Simulation summary

Compound & System & Functional & Minimum adsorbate–surface F–Ir distance [angstrom] & Maximum Ir-F bond length within the adsorbate [angstrom] \\
\hline
IrF$_6$(ads) on O-precovered Ir(111) with an O areal density of 7.8 × 10^14 cm⁻² & supercell area of 1.03 nm² & rev-vdW-DF2 & 2.15 & 2.00 \\